Task: estimate the DFT-r2SCAN result for monoclinic Y4SnAsS2 [P2/m].
Answer: V/N 24.4 Å³ per atom

Q: What does rVV10 give for monoclinic C5H10F6N2O4Se2 [P21/c]?
A: The formation energy is -0.57 eV atom⁻¹.

Q: What does PBEsol+SOC give for antifluorite K2ReCl6 (+1.5% uniaxial strain along [001]) (remark: not the ground state)?
A: The net spin moment is 0.32 μ_B/atom.

Q: What does bond-order (force field) give for orthorhombic Cd2SeTe [Pmn21]?
A: The Hill shear modulus is 18.34 GPa, the VRH Young's modulus is 48.22 GPa, the Hill-averaged Poisson ratio is 0.315, the aggregate compressional wave velocity VP is 3.404 km/s, the transverse sound velocity vt of the polycrystalline aggregate is 1.769 km/s and the Debye temperature (elastic) is 188.5 K.

Task: estimate the DFT-PBEsol result for hexagonal CoPd5 [P-6m2] (+0.8% biaxial strain in the (0001) plane).
Answer: net spin moment 0.62 μ_B/atom

Task: estimate the MGGAC result for tetragonal Ge5S4Se [I4/m].
Answer: computed electronic band gap 0.00 eV

Q: What does r2SCAN+D3(BJ) give for bismuthinite (Bi2S3) [Pnma]?
A: The harmonic mean of the directional hole effective masses is 1.756 mₑ.

Q: What does HSE06+D3 give for C8H4As2 [P21/c] (at 4 GPa)?
A: The computed minimum direct energy gap is 1.457 eV.